We ran DFT-HSE06 on NiRu6Al (P4/mmm) and found that its V/N is 13.0 Å^3/atom.
We ran SevenNet-0 (machine-learned potential) on PtAgF4 (C2/m) and found that its V/N is 16.7 Å^3/atom.
When Pt7Si (Fm-3m) is calculated with DFT-PBEsol, the V/N is 14.8 Å^3/atom.
When ordered Sc2SnTe0.25Se0.75 (R-3m) is calculated with DFT-PBEsol, the V/N is 22.7 Å^3/atom.
When GeH3BCl5NSi (P21/m) (at 3 GPa) is calculated with CHGNet 0.3.0+D3(BJ) (machine-learned potential), the V/N is 16.4 Å^3/atom.
When Sc3CoGa3Ge2 (P-62m) (-0.75% uniaxial strain along [1-100]) is calculated with PET-MAD-S 1.6 (machine-learned potential), the V/N is 16.6 Å^3/atom.
When ordered HgS0.25Se0.5Te0.25 (R3m) (-0.75% isotropic strain within the (10-10) plane) is calculated with DFT-PBEsol, the V/N is 29.3 Å^3/atom.
We ran PET-MAD-S 1.6 (machine-learned potential) on Zr2WGe2 (P4/mbm) and found that its V/N is 17.7 Å^3/atom.